Compound & Symmetry & Case & Theory & Result \\
\hline
Mn$_{3}$CrNaO$_{8}$ & P$\bar{1}$ & - & DFT-PBEsol & net moment 0.00 μB/atom \\
AlMo$_{2}$Zr$_{3}$N$_{6}$ & P3m1 & uniaxially strained by +1.5% along [0001] & DFT-PBEsol & volume 10.8 Å³/atom \\